Computed values

Cs₂SiBrI₅ (space group I4mm, no. 107); r²SCAN; ΔHf: -1.18 eV/atom
CoAuIn2 (space group Cmmm); PBEsol (remark: doubtful: it includes the strain energy of another functional's geometry); ΔHf: 0.00 eV/atom
Pb2LaNbO6 (space group C2/m); PBEsol (remark: doubtful: it includes the strain energy of another functional's geometry); ΔHf: -2.29 eV/atom
Sc5InN6 (space group Cmmm); LDA (remark: doubtful: it includes the strain energy of another functional's geometry); ΔHf: -1.91 eV/atom
PdCuCoSn (space group Pmm2, no. 25); PBEsol; ΔHf: -0.08 eV/atom
Ta₃Te₅Se (space group Cm, no. 8); PBE; ΔHf: -0.31 eV/atom
La₃Al (space group Pm3̄m, no. 221); LDA; ΔHf: -0.20 eV/atom
Ge₉Si₇ (space group Pm, no. 6); PET-MAD-S 1.6 (machine-learned potential); ΔHf: 0.01 eV/atom
Sr₂Ni₂Al (space group Fdd2, no. 43); PBE; ΔHf: -0.18 eV/atom
IrRhCo₂ (space group P3m1, no. 156); SevenNet-l3i5 (machine-learned potential); ΔHf: 0.00 eV/atom
HfTi₂N₃ (space group I4/mmm, no. 139); PBE; ΔHf: -1.67 eV/atom
ScCuCr₃O₈ (space group P6₃mc, no. 186); PBE+U; ΔHf: -2.26 eV/atom